Simulation summary

Ni3AgCuGa3 (space group Pmm2) was studied in r2SCAN, where its average volume per atom equals 13.0 A^3/atom.
GaCuMg2Se4 (space group Ama2, orthorhombic) was studied in r2SCAN, where its average volume per atom equals 24.0 A^3/atom.
ordered Cd0.6Zn0.4Te (space group Cm, monoclinic) (under biaxial strain of +1.6% in the (100) plane) was studied in bond-order (force field), where its average volume per atom equals 31.8 A^3/atom.
Pt2Co2Hf3Si5 (space group Pmm2, orthorhombic) was studied in MACE-MPA-0 (machine-learned potential), where its average volume per atom equals 16.7 A^3/atom.